Calculated properties

N vacancy close to the Si(001)/Si4O5N2 interface, at a depth of 3.0 Å in amorphous Si4O5N2 from interface 2, 3-fold coordinated by Si
functional: TASK
remark: one site in one model; shallow levels aren't counted; the defect moves or rebonds away from this site
preferred charge state for a Fermi level at the Si valence-band edge: 1 e
stable defect charge at the n-type limit of the Si gap (EF = E_CBM): -1 e

SiO2 on a Si(111) substrate, Si dangling bond (backed by three Si, a centre of the Pb family) near the interface, d_int = 0.9 Å (in Si, from interface #2)
functional: HSE
remark: one site in one model; shallow levels aren't counted
preferred charge state for a Fermi level at the Si valence-band edge: 1 e
stable defect charge at the n-type limit of the Si gap (EF = E_CBM): -1 e

trivalent silicon center (nearest neighbors: two Si, one O) near the interface in HfO2/Si(001) with an interfacial layer of nitrided SiO2, 0.4 Å from the bottom SiO2/Si(001) interface (interface 4), on the Si side
functional: TASK
remark: one site in one model; shallow levels aren't counted
preferred charge state for a Fermi level at the Si valence-band edge: 0.00 e
stable defect charge at the n-type limit of the Si gap (EF = E_CBM): -1 e

N vacancy close to the Si(001)/Si3N4 interface, Si side of interface 1, 0.1 Å in, site bound to 3 Si
functional: HISS
remark: one site in one model; shallow levels aren't counted
preferred charge state for a Fermi level at the Si valence-band edge: 1 e
stable defect charge at the n-type limit of the Si gap (EF = E_CBM): -1 e